Simulation summary

compound & space group & system & functional & result \\
\hline
LiNbFe$_{2}$P$_{2}$ & Pmma, orthorhombic & double counting: fixed, bands: r2scan, kelvin: 600 & r2SCAN+DMFT at 600 K with a fixed double counting, paramagnetic & paramagnet's gap by DMFT 0.0 eV; mass enhancement by DMFT 1.33; electronic heat capacity coefficient γ by DMFT, per formula unit 14.1 mJ/(mol K²); paramagnet's largest lasting local moment along one axis by DMFT 0.26 μB; largest instantaneous local moment along one axis by DMFT 1.71 μB \\
Ba4 Ni2 O12 Ru1 Sc1 & No. 160 & - & r2SCAN+U & density 6.24 g/cm³; energy above competing phases 19 meV/atom \\